Calculated properties

We ran HSE06 on In_Si in 4H-SiC [P63mc] (lowest-energy configuration for each charge state) (remark: not checked against measurements) and found that its change in formation energy at a hydrostatic volume change of -1.5% (charge 0) is 226 meV, its change in formation energy at a hydrostatic volume change of +1.5% (charge 0) is -220 meV, its change in formation energy at -2% biaxial strain in the (001) plane (charge 0) is 471 meV, its change in formation energy at +2% biaxial strain in the (001) plane (charge 0) is -484 meV, its change in formation energy at -1% strain under uniaxial stress along [100] in the most favourable orientation (charge 0) is 56 meV and its change in formation energy at +1% strain under uniaxial stress along [100] in the most favourable orientation (charge 0) is -136 meV.
When TiCpCl3 adsorbed on N/Ti-terminated TiN(100) is calculated with optB88-vdW//rev-vdW-DF2 (remark: the same calculation in rev-vdW-DF2 missed its lab check on binding energies), the harmonic free energy of adsorption at 10 Pa (200 °C) is -0.85 eV, the harmonic free energy of adsorption at 10 Pa (300 °C) is -0.58 eV and the harmonic free energy of adsorption at 10 Pa (400 °C) is -0.32 eV.
When a free-standing (001) film of 6 cation layers cut from polar orthorhombic (Pca21) HfO2 (polar axis c, at -3% biaxial strain, with 1 × (OH⁻ added on the positive face and H⁺ added on the negative face) per 25 Å² cell) is calculated with r2SCAN+rVV10 (remark: not checked against measurements), the effective coordination number in cation layer 1 (counted from the polarization's positive face) is 5.6, the effective coordination number in cation layer 2 (counted from the polarization's positive face) is 6.8, the effective coordination number in cation layer 3 (counted from the polarization's positive face) is 6.8, the effective coordination number in cation layer 4 (counted from the polarization's positive face) is 6.8, the effective coordination number in cation layer 5 (counted from the polarization's positive face) is 6.7 and the effective coordination number in cation layer 6 (counted from the polarization's positive face) is 5.8.
When the hydrolytic cleavage in water of the germanium–hydrogen bond of germanium modeled as a GeH(GeH3)2–H cluster (extra explicit H2O: 6, medium: pure water, mechanism: direct with no adduct) is calculated with r2SCAN-D4/SMD//B3LYP-D4 (remark: this method missed its lab check), the Gibbs energy of the reactant complex relative to the separated reactants (25 °C) is 21.8 kJ/mol, the Gibbs energy of the transition state relative to the separated reactants (Ge-O forms, Ge-H breaks and H transfer, 25 °C) is 176.1 kJ/mol and the Gibbs energy of the product complex relative to the separated reactants (25 °C) is 16.9 kJ/mol.
We ran r2SCAN on P substituting for Ni at the Σ3 (111)[1-10] symmetric tilt grain boundary in CsCl-type NiAl (1.76 solute atoms per nm²) and found that its shortest P-Ni distance is 2.13 Å, its shortest P-Al distance is 2.52 Å, its Bader charge of the P solute is -1.84 e and its expansion normal to the boundary, relative to the clean one is 0.04 Å.
We ran HSE06 on substitutional N on the O site in amorphous Ga-Zn-O (Ga:Zn = 5:1) (Ga–O bond distances of 1.87, 1.93 and 1.95 Å at this oxygen site before the defect is introduced) (remark: a learned potential made the glass; not checked against measurements, and a related check on crystals missed; a single hole may be bound too weakly; one site in one model) and found that its transition level below conduction band (+1/0) is 1.39 eV, its transition level below conduction band (0/-1) is 1.41 eV, its transition level above valence band (+1/0) is 1.95 eV and its transition level above valence band (0/-1) is 1.94 eV.
When the reaction BH2* → BH* + H* (decomposition of an adsorbed fragment; the group's H moves to a surface Si atom that is three or more bonds from its site, and its B atom bonds to a surface Si atom that is two bonds from its site) at the two atoms of one dimer (Si-BH2 and Si-H) on otherwise clean 2×1-reconstructed Si(001) under an in-plane strain of +1.5% (surface cell area 2.44 nm²) is calculated with HSE06-D3(BJ)//r2SCAN+rVV10 (remark: not checked against measurements; a bare dimer is flat rather than buckled in some state; on this stretched face a flat dimer may be lower; the surface rearranged as it relaxed), the reaction energy (to the product, at the best site found) is -0.78 eV.
When Ta substituting for Ru at the Σ3 (112)[1-10] symmetric tilt grain boundary in RuAl with the CsCl structure (one solute per 0.87 nm² of boundary area) is calculated with r2SCAN (remark: not checked against measurements; the host has moments that may be an artifact), the Rice-Wang change in the work of separation per solute atom (negative if embrittling) (solute at its most stable site on either fracture surface) is -0.99 eV, the change in the work of separation per area (solute at its most stable site on either fracture surface) is -0.18 J/m² and the free-surface segregation energy from a substitutional site in bulk RuAl (negative if bound) (solute at its most stable site on either fracture surface) is -1.70 eV.
We ran transition-state theory on r2SCAN+rVV10 on the reaction Si-O + NH3 → Si-NH2 + H-O of one molecule with one Si-O bond in amorphous-phase Si4O5N2 (site selected for a low-energy activated complex, Si–O distance 1.65 Å, first shell of 2 O and 2 N for the attacked Si and 2 Si for the leaving O, Si–O–Si = 91°) (remark: not checked against measurements; a learned potential made the glass; may be several orders of magnitude too high; no tunnelling or back reaction) and found that its log10 of the rate constant in s⁻¹ (once the molecule is beside the bond, 25 °C) is 5.2 and its log10 of the rate per bond in s⁻¹ (in equilibrium with the gas at 1 bar, 25 °C) is 0.6.
We ran PBEsol on wurtzite-structure AlN with 8.33% of its cation sites occupied by Lu ((0001) film, +1% biaxial strain, Al44Lu4N48 SQS cell, homogeneous polarization switching via the h-BN-like structure) (remark: not checked against measurements) and found that its switching barrier is 290.3 meV per formula unit, its energy of the reversed state relative to the start, with the dopants left in place is 0.2 meV per formula unit and its spontaneous polarization (half the charge switched along c) is 121.8 μC/cm².
When the aqueous ligand substitution [TaO(OH)4(H2O)]⁻ + H3PO4 → [Ta(HPO4)(OH)4(H2O)]⁻ + H2O (ligand, in any protonation state: phosphate) is calculated with LC-ωPBE-D3(BJ)/SMD//B3LYP-D4 with no outer waters (remark: not checked against measurements, and ωB97M-V/SMD's mean absolute error on binding constants is 8.1 log units), the log10 of the equilibrium constant at 25 °C is 13.9.
When the product complex for the gas-phase ligand-exchange reaction IrCl3 + Al(CH3)3 → Ir(CH3)Cl2 + Al(CH3)2Cl (total spin 1) is calculated with PW6B95-D3(BJ)//ωB97X-D3(BJ) (remark: not checked against measurements; strong spin-orbit coupling is left out), the enthalpy at 298 K relative to the separated reactants is -274.6 kJ/mol.
We ran r2SCAN+rVV10//rev-vdW-DF2 on an adsorbate layer of SiH3 on Si-terminated RhSi(011) with the MnP structure (axes c > a > b) (1.58 nm² surface supercell) (remark: not checked against measurements; at best metastable in rev-vdW-DF2) and found that its mean formation energy per adsorbate (0.6 per nm², against SiH4(g) and H2(g)) is -1.26 eV, its mean formation energy per adsorbate (8.2 per nm², against SiH4(g) and H2(g)) is -0.71 eV and its mean formation energy per adsorbate (8.8 per nm², against SiH4(g) and H2(g)) is -0.63 eV.
We ran ωB97X-D3(BJ) on gaseous PdBr⁻ (singlet, anion of: palladium monobromide) and found that its Pd-Br distance is 2.440 Å.
We ran ωB97M-V//ωB97X-D3(BJ) on the gas-phase release of a singly charged hydrogen cation from CH2FCHF⁺ to form CH2FCF (parent molecule: 1,2-difluoroethyl radical) (remark: not checked against measurements) and found that its dissociation energy at 0 K is 8.80 eV.
We ran RPBE on r2SCAN geometries on the intrinsic stacking fault on (111) in a random fcc Cu0.833Ga0.167 alloy (without segregation) (remark: the same calculation in r2SCAN missed its lab check) and found that its fault energy is -6.2 mJ/m².
When the SiH2OC(CF3)(CHC(CF3)(O)) adsorbate on Cu(111) is calculated with rev-vdW-DF2 (remark: some starts fell apart, so it may be short-lived), the shortest bond from adsorbate O to surface Cu is 2.10 Å, the shortest bond from adsorbate Si to surface Cu is 2.29 Å, the shortest bond from adsorbate H to surface Cu is 1.79 Å, the longest O-C bond length within the adsorbate is 1.31 Å, the longest C-C bond length within the adsorbate is 1.55 Å and the O-Si bond length within the adsorbate is 1.74 Å.
When amorphous InGaZnO4 containing an O_i defect (at a site where it rests at charge 0 as a peroxide ion, with O bonded to Ga at 1.94 Å, Ga at 2.32 Å, and O bonded to Ga at 1.89 Å, Zn at 2.27 Å, Zn at 2.36 Å, Fermi level at the conduction band minimum, against ½O2) is calculated with HSE06 (remark: a learned potential made the glass; not checked against measurements, and a related check on crystals missed; a single hole may be bound too weakly; one site in one model), the formation energy (charge -1) is 0.58 eV.
When the B_C-Si_C associate in cubic diamond (C) (lowest-energy configuration for each charge state) is calculated with r2SCAN (remark: the pair may not be bound), the relaxation volume (charge -1, Fermi level at the valence band top) is 10.8 Å³, the relaxation volume (charge -1, Fermi level at the conduction band bottom) is 10.0 Å³, the slope of the formation energy with tensile biaxial strain in the (001) plane (charge -1, Fermi level at the valence band top) is -545 meV/%, the slope of the formation energy with tensile strain under uniaxial stress along [110] (charge -1, Fermi level at the valence band top, minimum over orientations) is -271 meV/% and the slope of the formation energy with tensile strain under uniaxial stress along [110] (charge -1, Fermi level at the valence band top, maximum over orientations) is -267 meV/%.
When Si on Al's site in InAl7N8 [Cm] (an ordered alloy, on the 4b site with 4 N neighbours at a mean 1.89 Å) is calculated with DD-RSH-CAM, the distance from the Si atom to its nearest neighbour, N (charge +1) is 1.75 Å and the displacement of the Si atom from the lattice site (charge +1) is 0.01 Å.
We ran r2SCAN on an interstitial Mo solute atom in amorphous Si:H with c_H = 10 at.% (EF − E_VBM = Eg/2) (remark: not checked against measurements; a learned potential made the glass; no lower charge was tried) and found that its most stable charge state is 0.00 e.
When a Ta atom (in Cl3H3HfO4Ta; bonded to 4 O, and to O of the surface) of the adsorbed product of the step Ta-O-H* + HfCl4 → Ta-O-HfCl3* + HCl (earlier: TaCl5 binds at O-H and loses Cl as HCl, then H2O replaces the grafted group's Cl with OH, releasing HCl (four times)) on α-cristobalite SiO2(101) surface with 4.9 single silanol groups per nm² (adsorbed at a surface density of 0.61 × 10¹⁴ per cm²) is calculated with r2SCAN ΔSCF on r2SCAN+rVV10 geometries (remark: its lab check passed, but had no case like this; its calibration, in a metal, may not carry over; the product may have lower forms; less sure for a transition metal in a compound), the core-level Ta 4f7/2 binding energy (from the vacuum level of the adsorbate-free surface, calibrated to one measured line) is 32.67 eV.
When the gas-phase reaction ZnH(NHtBu) → ZnH + NHtBu is calculated with ωB97M(2)//PBE0-D3(BJ) (remark: not checked against measurements), the bond dissociation enthalpy at 298 K is 340.4 kJ/mol.
We ran transition-state theory on rev-vdW-DF2//r2SCAN+rVV10 on the reaction O-[C3H9Si]* + MoO2Cl2 → O-MoO2Cl* + [C3H9Si]Cl at a full inhibitor layer of (dimethylamino)trimethylsilane (bound by SiMe3(NMe2) + H* → SiC3H9* + C2H7N; 3.0 per nm²), less one molecule per cell, on hydroxylated monoclinic ZrO2(-111), with 4.5 bridging OH per nm² (1.33 nm² cell, gas at 10 Pa) (remark: not checked against measurements; with estimated vibrations) and found that its log10 of the net rate per site in s⁻¹, ignoring competing reactions (250 °C) is -0.6, its log10 of the net rate per site in s⁻¹, ignoring competing reactions (400 °C) is 0.0 and its log10 of the net rate per site in s⁻¹, ignoring competing reactions (550 °C) is -0.3.